First-principles data

GGA-PBEsol predicts that scheelite-type potassium pertechnetate (biaxially strained by +0.8% in the (001) plane) has a cell length a of 5.699 Å, a unit cell dimension c of 12.51 Å, a calculated density of 3.287 g/cm3, an average nearest-neighbor distance ⟨dNN⟩ of 1.890 Å, a shortest O nearest-neighbour distance of 1.713 Å and a distance from oxygen to the furthest atom in its first coordination sphere of 1.713 Å. In experiments on unstrained KTcO4 (scheelite, I41/a), a = 5.63, c = 12.867 Å.